Computed values

According to r2SCAN with spin–orbit coupling, conduction electrons in sillenite-type Bi₁₂GeO₂₀ has a peak τ-scaled power factor σS²/τ at 300 K of 6.5 ×10¹⁰ W/(m K² s), a peak τ-scaled power factor σS²/τ at 600 K of 14 ×10¹⁰ W/(m K² s) and a peak τ-scaled power factor σS²/τ at 900 K of 19 ×10¹⁰ W/(m K² s).
According to r2SCAN, MgBeSn2P4 (space group I-4) has a root-mean-square displacement of Mg along one axis at 0 K of 0.058 Å, a root-mean-square displacement of Be along one axis at 0 K of 0.071 Å, a root-mean-square displacement of Sn along one axis at 0 K of 0.038 Å and a root-mean-square displacement of P along one axis at 0 K of 0.050 Å.
At the r2SCAN and r2SCAN+rVV10 level, alpha-SeO₂ shows a static dielectric constant ε0 of 9.9.
According to r2SCAN, Heusler Co2MnSi (space group Fm-3m) (at 600 K) has a median heat-carrier MFP of 12 nm, a median phonon group velocity (heat-carrying modes) of 3.3 km/s and a median lifetime of heat-carrying phonons of 4.4 ps.